Calculated properties

According to PBEsol+D3(BJ), ordered Mg0.5Zn0.5S0.75Te0.25 in R3m, rhombohedral (+0.75% (0001) biaxial strain) has a V/N of 22.5 Å3/atom.

According to rVV10, ordered Sn0.25Ge0.75Se0.75Te0.25 in Pm, monoclinic (-0.8% (001) biaxial strain) has a V/N of 27.2 Å3/atom.

At the r2SCAN+SOC level, Hf5 S6 Ti1 in P-62m, hexagonal (-1% (0001) biaxial strain) shows a V/N of 16.5 Å3/atom.

At the GFN1-xTB (tight binding) level, ordered Sn0.25Ge0.75 in R3m, rhombohedral shows a V/N of 26.3 Å3/atom.